First-principles data

FeRh5 (P2/m) / PBEsol / net moment: 0.46 μB per atom